Simulation summary

| compound | symmetry | functional | ⟨m_h*⟩ [mₑ] |
|---|---|---|---|
| InAsS4 | I-4 | r²SCAN+rVV10, without spin-orbit coupling, averaged at 300 K, over all directions | 1.20 |